First-principles data

compound, system, method, remark, result
hydroxylated (001)-oriented monoclinic HfO2 surface with 7.6 × 10¹⁴ bridging OH/cm², "band of the O-H stretch of OH bonded to two Hf and Mo (one mode per cell) at the reacting site after the step O-H* + MoO2Cl2 → O-MoO2Cl* + HCl, 1.1 nm² cell", r2SCAN+rVV10, such values missed their lab check in r2SCAN+rVV10; the product may have lower forms, harmonic frequency 3743 cm⁻¹; Morse-estimated fundamental ν01 3554 cm⁻¹; vibrational wavenumber in the harmonic approximation with hydrogen exchanged for deuterium 2725 cm⁻¹
4H-SiC, "S at the C position complexed with a Si-site vacancy, 4H polytype, charge -2, on the Si site with 4 C at 1.88 to 1.89 Å and the C site with 4 Si at 1.88 to 1.90 Å, atom: C with 3 Si at 1.78 Å, 2.1 Å from the defect", r2SCAN ΔSCF, such values missed their lab check, "C 1s BE shift referenced to the same crystallographic site in the pristine host -2.62 eV; C 1s binding energy minus its site-averaged value in the defect-free lattice -2.64 eV; initial-state term of ΔEB(C 1s) (defective minus perfect crystal, same site) -2.42 eV; screening contribution to the C 1s binding-energy shift with respect to the corresponding site in the pristine crystal -0.20 eV"
gas-phase dissociative ionization e⁻ + Co(vtms)(CO)(NO) → Co(CO)(NO) + SiMe3(vinyl)⁺ + 2 e⁻, vtms: vinyltrimethylsilane, PBE0-D3(BJ)//ωB97X-D3(BJ), not checked against measurements, thermochemical threshold at 0 K 10.49 eV
Si(100)-(2×1) surface made up of H–Si–Si–NH2 dimers with all NH2 groups on one side of the row, "band of the rock of NH2 bonded to Si (2 modes per cell) at the reacting site after the step N-H* + SiMe3(NMe2) → N-SiMe3* + HNMe2, 1.2 nm² cell", GGA-PBEsol, the product may have lower forms, intensity-weighted band center in the harmonic approximation 845 cm⁻¹